Relaxed structures from a DFT study of Sc on Al's site at the threading edge (a-type) dislocation in AlN (P63mc)

They can include metastable forms and reference structures, such as a clean host or a free molecule. Learned potentials proposed many of the starting structures, and made any amorphous part.

The defect in the dipole's cell (Al339N340Sc), relaxed in r2SCAN:
680
Lattice="26.4386 0 -0.0002 1.6211 26.9622 -0.0001 0 0 9.9566" pbc="T T T"
Al 20.94 19.045 0
Al 23.447 19.022 0.003
Al 20.381 21.892 0.013
Al 23.941 21.865 0.007
N 8.98 9.056 1.821
N 22.189 16.232 1.841
N 18.921 0.209 1.898
N 22.187 0.182 1.898
N 15.627 0.345 1.899
N 25.478 0.266 1.898
N 2.363 0.425 1.897
N 12.305 0.542 1.9
N 5.694 0.589 1.898
N 8.999 0.65 1.9
N 20.569 2.835 1.894
N 23.807 2.848 1.894
N 0.637 2.943 1.896
N 17.326 2.906 1.896
N 3.956 3.103 1.898
N 14.038 3.062 1.899
N 7.323 3.301 1.901
N 10.682 3.279 1.901
N 19.007 5.524 1.892
N 22.189 5.49 1.891
N 25.379 5.534 1.892
N 15.804 5.636 1.897
N 2.166 5.655 1.897
N 12.53 5.84 1.905
N 5.463 5.869 1.905
N 8.983 6.242 1.931
N 20.658 8.192 1.883
N 23.724 8.193 1.883
N 17.614 8.286 1.883
N 26.777 8.29 1.883
N 3.334 8.476 1.88
N 14.625 8.462 1.881
N 11.751 8.733 1.858
N 6.204 8.76 1.856
N 22.191 10.886 1.874
N 19.209 10.955 1.875
N 25.175 10.953 1.875
N 1.679 11.142 1.877
N 16.27 11.141 1.878
N 4.583 11.383 1.872
N 13.368 11.371 1.873
N 7.483 11.622 1.858
N 10.477 11.615 1.859
N 20.716 13.609 1.864
N 23.664 13.603 1.864
N 17.808 13.817 1.875
N 26.576 13.807 1.874
N 3.048 14.042 1.876
N 14.899 14.042 1.877
N 5.979 14.239 1.873
N 11.973 14.237 1.874
N 8.978 14.309 1.869
N 19.333 16.474 1.867
N 25.048 16.454 1.865
N 1.505 16.705 1.877
N 16.436 16.718 1.878
N 4.454 16.889 1.876
N 13.492 16.895 1.876
N 7.459 16.985 1.882
N 10.492 16.987 1.882
N 20.906 19.133 1.855
N 23.479 19.117 1.855
N 18.078 19.376 1.876
N 26.294 19.352 1.874
N 2.827 19.524 1.882
N 15.11 19.543 1.883
N 5.885 19.631 1.886
N 12.061 19.642 1.886
N 23.93 21.836 1.905
N 20.401 21.857 1.905
N 27.314 22.049 1.897
N 17.038 22.089 1.898
N 4.148 22.212 1.891
N 13.787 22.248 1.892
N 7.374 22.311 1.894
N 10.576 22.325 1.894
N 22.169 24.475 1.902
N 25.492 24.543 1.901
N 18.848 24.59 1.902
N 2.393 24.719 1.897
N 15.521 24.792 1.898
N 5.698 24.88 1.897
N 12.241 24.934 1.898
N 8.977 24.96 1.893
N 8.975 19.679 1.997
Al 22.188 20.661 2.373
Al 18.935 2.016 2.474
Al 22.188 1.988 2.474
Al 25.457 2.066 2.475
Al 2.325 2.219 2.476
Al 15.656 2.151 2.475
Al 5.667 2.394 2.475
Al 12.331 2.351 2.476
Al 8.999 2.467 2.475
Al 20.59 4.633 2.476
Al 23.792 4.645 2.477
Al 0.577 4.737 2.478
Al 17.382 4.704 2.477
Al 3.852 4.893 2.48
Al 14.132 4.857 2.48
Al 7.222 5.097 2.497
Al 10.79 5.071 2.502
Al 19.105 7.32 2.48
Al 22.191 7.285 2.479
Al 25.282 7.329 2.48
Al 1.908 7.447 2.482
Al 16.051 7.431 2.482
Al 4.901 7.634 2.484
Al 13.062 7.612 2.484
Al 7.717 7.938 2.493
Al 10.228 7.915 2.49
Al 20.681 9.981 2.478
Al 23.701 9.982 2.478
Al 17.685 10.08 2.479
Al 26.703 10.084 2.479
Al 3.213 10.274 2.478
Al 14.74 10.263 2.478
Al 6.113 10.534 2.475
Al 11.84 10.514 2.474
Al 8.978 10.756 2.473
Al 19.209 12.738 2.476
Al 22.189 12.662 2.475
Al 25.172 12.734 2.476
Al 1.662 12.938 2.476
Al 16.286 12.939 2.476
Al 4.572 13.17 2.477
Al 13.377 13.162 2.476
Al 7.495 13.373 2.478
Al 10.459 13.368 2.478
Al 20.703 15.371 2.472
Al 23.672 15.364 2.472
Al 17.814 15.61 2.474
Al 26.568 15.597 2.474
Al 3.035 15.835 2.476
Al 14.91 15.838 2.476
Al 5.979 16.015 2.477
Al 11.971 16.014 2.477
Al 8.976 16.081 2.475
Al 22.187 17.962 2.453
Al 24.956 18.235 2.467
Al 19.422 18.26 2.467
Al 1.395 18.498 2.477
Al 16.541 18.514 2.477
Al 4.383 18.675 2.475
Al 13.559 18.682 2.475
Al 7.431 18.763 2.507
Al 10.519 18.765 2.508
Al 18.631 21.114 2.451
Al 25.715 21.084 2.45
Al 2.567 21.296 2.467
Al 15.358 21.319 2.468
Al 5.787 21.418 2.468
Al 12.159 21.431 2.469
Al 8.977 21.478 2.506
Al 23.842 23.637 2.464
Al 20.49 23.657 2.464
Al 27.206 23.834 2.47
Al 17.137 23.88 2.47
Al 4.082 23.998 2.472
Al 13.848 24.039 2.473
Al 7.353 24.105 2.472
Al 10.601 24.12 2.473
Al 22.17 26.294 2.471
Al 18.873 26.401 2.472
Al 25.467 26.351 2.472
Al 2.354 26.512 2.474
Al 15.551 26.594 2.473
Al 5.678 26.675 2.474
Al 12.254 26.737 2.474
Al 8.977 26.761 2.472
N 7.687 7.843 4.344
N 10.261 7.827 4.344
N 8.977 10.726 4.33
N 20.691 15.341 4.347
N 23.683 15.334 4.347
N 22.186 17.902 4.31
N 19.418 18.225 4.347
N 24.96 18.198 4.345
N 18.934 2.036 4.386
N 22.189 2.008 4.385
N 25.459 2.09 4.384
N 2.327 2.248 4.386
N 15.652 2.174 4.387
N 5.671 2.422 4.391
N 12.324 2.377 4.391
N 8.998 2.491 4.391
N 20.591 4.645 4.38
N 17.386 4.717 4.382
N 23.791 4.659 4.38
N 0.574 4.754 4.381
N 3.847 4.914 4.386
N 14.136 4.875 4.387
N 7.234 5.127 4.394
N 10.769 5.106 4.394
N 19.11 7.317 4.372
N 22.191 7.285 4.372
N 25.277 7.328 4.371
N 1.893 7.439 4.37
N 16.065 7.42 4.371
N 4.869 7.609 4.364
N 13.093 7.586 4.365
N 20.679 9.971 4.366
N 23.703 9.973 4.366
N 17.679 10.064 4.367
N 26.708 10.069 4.366
N 14.735 10.242 4.367
N 3.218 10.253 4.366
N 6.116 10.505 4.355
N 11.836 10.485 4.356
N 22.189 12.646 4.358
N 19.196 12.717 4.361
N 25.185 12.714 4.36
N 1.677 12.916 4.365
N 16.271 12.916 4.366
N 4.586 13.149 4.363
N 13.363 13.14 4.364
N 10.451 13.348 4.354
N 7.501 13.354 4.354
N 17.802 15.586 4.362
N 26.58 15.573 4.36
N 3.045 15.817 4.367
N 14.9 15.818 4.367
N 5.985 16.002 4.363
N 11.963 16 4.363
N 8.976 16.069 4.359
N 1.389 18.483 4.369
N 16.547 18.497 4.37
N 4.381 18.669 4.37
N 13.561 18.674 4.37
N 7.433 18.764 4.404
N 10.516 18.765 4.404
N 22.184 20.718 4.42
N 18.642 21.121 4.394
N 25.7 21.092 4.394
N 2.557 21.307 4.386
N 15.368 21.327 4.386
N 5.781 21.431 4.377
N 12.165 21.441 4.377
N 8.977 21.486 4.413
N 20.488 23.684 4.39
N 23.842 23.662 4.39
N 17.135 23.903 4.388
N 27.205 23.86 4.387
N 4.083 24.023 4.385
N 7.355 24.125 4.382
N 10.601 24.138 4.382
N 13.847 24.059 4.385
N 22.169 26.315 4.389
N 18.868 26.425 4.389
N 25.469 26.376 4.388
N 2.357 26.542 4.386
N 15.546 26.62 4.388
N 5.682 26.704 4.387
N 8.978 26.785 4.387
N 12.25 26.76 4.387
Al 12.541 5.847 4.94
Al 5.447 5.877 4.939
Al 8.978 6.3 4.862
Al 8.979 8.998 4.942
Al 18.918 0.233 4.962
Al 22.189 0.206 4.962
Al 25.481 0.295 4.962
Al 15.622 0.372 4.962
Al 2.366 0.456 4.963
Al 5.696 0.615 4.961
Al 12.3 0.566 4.961
Al 8.998 0.671 4.96
Al 17.325 2.926 4.962
Al 20.57 2.853 4.963
Al 23.808 2.869 4.962
Al 0.638 2.968 4.961
Al 3.955 3.13 4.959
Al 14.036 3.085 4.959
Al 7.323 3.327 4.953
Al 10.68 3.306 4.953
Al 19.012 5.533 4.961
Al 22.189 5.501 4.962
Al 25.375 5.546 4.961
Al 15.814 5.644 4.957
Al 2.155 5.667 4.956
Al 20.659 8.189 4.965
Al 23.724 8.191 4.965
Al 17.616 8.278 4.965
Al 26.774 8.284 4.965
Al 14.632 8.446 4.965
Al 3.327 8.461 4.965
Al 6.208 8.724 4.956
Al 11.747 8.698 4.956
Al 19.202 10.941 4.967
Al 22.191 10.875 4.967
Al 25.182 10.939 4.967
Al 1.689 11.123 4.965
Al 16.261 11.121 4.965
Al 13.356 11.347 4.964
Al 4.595 11.36 4.964
Al 7.493 11.593 4.962
Al 10.465 11.586 4.962
Al 20.708 13.588 4.966
Al 23.671 13.583 4.966
Al 17.794 13.794 4.964
Al 26.59 13.785 4.964
Al 3.062 14.02 4.965
Al 14.884 14.019 4.965
Al 5.991 14.221 4.965
Al 11.961 14.217 4.965
Al 8.977 14.294 4.965
Al 22.189 16.202 4.961
Al 19.329 16.444 4.963
Al 25.052 16.424 4.963
Al 1.51 16.684 4.967
Al 16.43 16.695 4.967
Al 4.46 16.875 4.969
Al 13.485 16.879 4.969
Al 7.462 16.965 4.968
Al 10.489 16.966 4.968
Al 20.939 19.044 4.979
Al 23.449 19.022 4.981
Al 18.109 19.349 4.973
Al 26.262 19.326 4.973
Al 2.813 19.514 4.97
Al 15.123 19.531 4.97
Al 5.87 19.636 4.97
Al 12.076 19.646 4.97
Al 8.975 19.679 4.984
Al 20.38 21.891 4.991
Al 23.942 21.865 4.985
Al 17.041 22.107 4.969
Al 27.309 22.07 4.969
Al 4.144 22.229 4.967
Al 7.362 22.33 4.966
Al 10.589 22.342 4.966
Al 13.79 22.26 4.966
Al 22.168 24.498 4.964
Al 18.841 24.616 4.965
Al 25.496 24.571 4.964
Al 2.395 24.748 4.965
Al 15.517 24.815 4.964
Al 5.701 24.904 4.963
Al 8.978 24.979 4.964
Al 12.238 24.953 4.962
N 11.751 8.733 6.836
N 6.204 8.76 6.834
N 8.98 9.056 6.799
N 4.583 11.383 6.849
N 7.482 11.621 6.836
N 10.477 11.614 6.837
N 20.716 13.609 6.843
N 23.664 13.603 6.842
N 5.978 14.238 6.848
N 11.974 14.235 6.848
N 8.978 14.307 6.849
N 22.189 16.232 6.819
N 19.333 16.474 6.845
N 25.048 16.454 6.844
N 7.46 16.968 6.848
N 10.49 16.969 6.847
N 20.907 19.133 6.833
N 23.478 19.117 6.832
N 18.921 0.209 6.877
N 22.187 0.183 6.876
N 15.627 0.346 6.877
N 25.477 0.266 6.876
N 2.362 0.426 6.875
N 12.306 0.543 6.877
N 5.694 0.589 6.877
N 8.999 0.65 6.878
N 20.569 2.835 6.872
N 23.807 2.848 6.873
N 0.637 2.943 6.874
N 17.326 2.906 6.874
N 3.956 3.103 6.876
N 14.038 3.062 6.877
N 7.323 3.301 6.879
N 10.682 3.279 6.879
N 19.007 5.524 6.87
N 22.189 5.49 6.869
N 25.379 5.534 6.87
N 15.805 5.636 6.875
N 2.166 5.655 6.875
N 12.53 5.84 6.883
N 5.463 5.869 6.884
N 8.983 6.242 6.91
N 20.658 8.192 6.861
N 23.724 8.193 6.861
N 17.614 8.286 6.862
N 26.777 8.29 6.861
N 3.334 8.476 6.858
N 14.625 8.462 6.859
N 22.191 10.886 6.852
N 19.209 10.955 6.854
N 25.175 10.953 6.853
N 1.679 11.142 6.856
N 16.27 11.141 6.857
N 13.368 11.37 6.85
N 17.808 13.817 6.853
N 26.576 13.807 6.852
N 3.047 14.042 6.854
N 14.899 14.042 6.855
N 1.505 16.705 6.855
N 16.436 16.718 6.856
N 4.455 16.89 6.857
N 13.491 16.896 6.858
N 18.079 19.376 6.853
N 26.293 19.353 6.852
N 2.824 19.524 6.857
N 15.112 19.543 6.858
N 5.869 19.64 6.853
N 8.975 19.681 6.916
N 12.077 19.651 6.854
N 23.93 21.836 6.883
N 20.402 21.857 6.882
N 27.313 22.049 6.875
N 17.039 22.09 6.876
N 4.145 22.213 6.872
N 13.789 22.249 6.872
N 7.356 22.319 6.861
N 10.594 22.333 6.861
N 22.169 24.475 6.88
N 25.492 24.543 6.88
N 18.848 24.59 6.88
N 2.392 24.72 6.875
N 15.522 24.792 6.876
N 5.696 24.882 6.871
N 12.242 24.936 6.872
N 8.976 24.958 6.876
Al 22.188 20.661 7.35
Al 22.187 17.962 7.431
Al 24.955 18.235 7.445
Al 19.422 18.261 7.445
Al 7.407 18.749 7.43
Al 10.542 18.75 7.43
Al 18.632 21.114 7.429
Al 25.714 21.083 7.427
Al 2.565 21.295 7.445
Al 15.36 21.319 7.446
Al 8.977 21.511 7.425
Al 23.842 23.637 7.442
Al 20.49 23.657 7.442
Al 27.206 23.834 7.448
Al 17.137 23.88 7.448
Al 4.082 24 7.45
Al 22.17 26.294 7.449
Al 18.873 26.401 7.45
Al 25.467 26.351 7.45
Al 18.935 2.016 7.452
Al 22.188 1.988 7.452
Al 25.457 2.066 7.453
Al 2.325 2.22 7.454
Al 15.656 2.151 7.453
Al 5.667 2.395 7.454
Al 12.332 2.351 7.454
Al 8.999 2.468 7.454
Al 20.59 4.633 7.455
Al 23.792 4.645 7.455
Al 0.577 4.737 7.456
Al 17.383 4.705 7.455
Al 3.852 4.893 7.458
Al 14.133 4.857 7.458
Al 7.222 5.097 7.475
Al 10.79 5.071 7.48
Al 19.105 7.32 7.458
Al 22.191 7.285 7.457
Al 25.282 7.329 7.458
Al 1.908 7.447 7.461
Al 16.051 7.431 7.46
Al 4.901 7.634 7.462
Al 13.062 7.612 7.462
Al 7.717 7.938 7.471
Al 10.228 7.915 7.468
Al 20.681 9.981 7.457
Al 23.701 9.982 7.456
Al 17.685 10.08 7.458
Al 26.703 10.084 7.458
Al 3.213 10.274 7.456
Al 14.74 10.263 7.456
Al 6.112 10.533 7.452
Al 11.84 10.514 7.452
Al 8.978 10.756 7.45
Al 19.209 12.738 7.455
Al 22.189 12.662 7.453
Al 25.172 12.734 7.454
Al 1.662 12.938 7.454
Al 16.286 12.939 7.454
Al 4.572 13.169 7.453
Al 13.377 13.161 7.453
Al 7.493 13.372 7.455
Al 10.461 13.367 7.455
Al 20.703 15.371 7.451
Al 23.672 15.364 7.451
Al 17.814 15.61 7.453
Al 26.568 15.597 7.453
Al 3.034 15.835 7.455
Al 14.911 15.838 7.455
Al 5.978 16.01 7.457
Al 11.971 16.009 7.457
Al 8.976 16.078 7.458
Al 1.394 18.499 7.454
Al 16.543 18.514 7.454
Al 4.378 18.677 7.456
Al 13.564 18.684 7.457
Al 5.783 21.42 7.45
Al 12.162 21.433 7.451
Al 13.848 24.041 7.45
Al 7.347 24.108 7.452
Al 10.606 24.124 7.453
Al 2.354 26.513 7.451
Al 15.552 26.595 7.451
Al 5.676 26.677 7.451
Al 12.255 26.738 7.451
Al 8.977 26.762 7.451
N 19.11 7.317 9.35
N 22.191 7.285 9.35
N 25.277 7.329 9.35
N 1.893 7.438 9.348
N 16.066 7.42 9.349
N 4.868 7.608 9.342
N 13.093 7.585 9.343
N 7.687 7.842 9.322
N 10.261 7.827 9.322
N 20.679 9.971 9.344
N 23.703 9.973 9.344
N 17.68 10.063 9.345
N 26.708 10.068 9.344
N 14.736 10.24 9.345
N 3.217 10.252 9.344
N 6.116 10.503 9.333
N 11.836 10.483 9.335
N 8.977 10.724 9.308
N 22.189 12.646 9.337
N 19.197 12.716 9.339
N 25.184 12.714 9.338
N 1.675 12.915 9.343
N 16.273 12.915 9.344
N 4.581 13.142 9.341
N 13.368 13.133 9.342
N 7.5 13.35 9.332
N 10.452 13.344 9.332
N 20.692 15.341 9.325
N 23.682 15.334 9.325
N 17.805 15.585 9.34
N 26.577 15.572 9.339
N 3.037 15.814 9.344
N 14.907 15.815 9.345
N 5.97 15.977 9.343
N 11.979 15.975 9.343
N 8.976 16.07 9.347
N 22.186 17.902 9.288
N 19.422 18.225 9.325
N 24.957 18.197 9.323
N 1.378 18.482 9.347
N 16.558 18.496 9.348
N 7.308 18.685 9.303
N 10.641 18.687 9.303
N 8.977 21.65 9.308
N 18.934 2.036 9.364
N 22.189 2.008 9.363
N 25.459 2.091 9.363
N 15.653 2.175 9.365
N 2.325 2.252 9.364
N 5.67 2.425 9.369
N 12.326 2.38 9.369
N 8.999 2.494 9.37
N 20.591 4.645 9.358
N 17.386 4.717 9.36
N 23.791 4.659 9.358
N 0.573 4.755 9.36
N 3.847 4.915 9.365
N 14.136 4.876 9.365
N 7.234 5.127 9.372
N 10.77 5.106 9.372
N 4.349 18.667 9.351
N 13.594 18.672 9.352
N 22.183 20.718 9.399
N 18.644 21.121 9.372
N 25.698 21.092 9.373
N 2.553 21.309 9.365
N 15.372 21.329 9.365
N 5.784 21.43 9.364
N 12.162 21.44 9.364
N 20.488 23.685 9.368
N 23.842 23.662 9.368
N 17.137 23.904 9.366
N 27.204 23.861 9.365
N 4.081 24.026 9.363
N 13.849 24.062 9.364
N 7.337 24.157 9.362
N 10.618 24.169 9.362
N 22.169 26.315 9.368
N 18.869 26.425 9.367
N 25.468 26.377 9.366
N 2.356 26.544 9.364
N 15.547 26.622 9.367
N 5.676 26.714 9.365
N 8.978 26.793 9.364
N 12.256 26.77 9.365
Al 8.978 6.299 9.84
Al 18.918 0.233 9.941
Al 22.188 0.207 9.941
Al 25.48 0.295 9.94
Al 15.622 0.373 9.94
Al 2.362 0.461 9.941
Al 5.695 0.618 9.939
Al 12.303 0.571 9.939
Al 8.999 0.674 9.938
Al 17.326 2.927 9.94
Al 20.57 2.854 9.941
Al 23.808 2.869 9.94
Al 0.637 2.97 9.94
Al 3.954 3.131 9.937
Al 14.037 3.086 9.937
Al 7.323 3.327 9.931
Al 10.681 3.307 9.931
Al 19.012 5.533 9.94
Al 22.189 5.501 9.94
Al 25.375 5.547 9.939
Al 15.815 5.645 9.935
Al 2.155 5.667 9.935
Al 12.541 5.847 9.918
Al 5.447 5.877 9.917
Al 20.659 8.189 9.943
Al 23.724 8.191 9.943
Al 17.617 8.277 9.944
Al 26.774 8.284 9.943
Al 14.632 8.445 9.943
Al 3.326 8.46 9.943
Al 6.208 8.723 9.935
Al 11.747 8.697 9.934
Al 8.979 8.996 9.921
Al 19.202 10.941 9.945
Al 22.191 10.875 9.945
Al 25.181 10.939 9.945
Al 1.688 11.122 9.943
Al 16.261 11.12 9.943
Al 13.357 11.344 9.942
Al 4.594 11.356 9.942
Al 7.493 11.59 9.94
Al 10.464 11.583 9.94
Al 20.708 13.588 9.945
Al 23.671 13.583 9.945
Al 17.795 13.794 9.942
Al 26.589 13.785 9.943
Al 3.06 14.018 9.943
Al 14.886 14.017 9.943
Al 5.986 14.207 9.946
Al 11.966 14.204 9.946
Al 8.977 14.289 9.942
Al 22.189 16.202 9.939
Al 19.331 16.444 9.941
Al 25.05 16.424 9.941
Al 1.506 16.684 9.945
Al 16.435 16.696 9.945
Al 4.453 16.871 9.944
Al 7.437 16.943 9.947
Al 10.513 16.944 9.947
Al 13.493 16.875 9.944
Al 5.838 19.623 9.948
Al 12.107 19.632 9.948
Sc 8.975 19.689 9.887
Al 17.043 22.108 9.947
Al 27.307 22.071 9.947
Al 4.141 22.231 9.944
Al 13.793 22.262 9.944
Al 7.357 22.368 9.943
Al 10.594 22.379 9.943
Al 22.169 24.498 9.943
Al 18.842 24.616 9.943
Al 25.495 24.571 9.943
Al 2.393 24.749 9.943
Al 15.519 24.816 9.942
Al 5.691 24.919 9.944
Al 8.978 24.988 9.938
Al 12.248 24.967 9.943
Al 18.115 19.349 9.952
Al 26.256 19.326 9.952
Al 2.796 19.515 9.952
Al 15.14 19.532 9.952
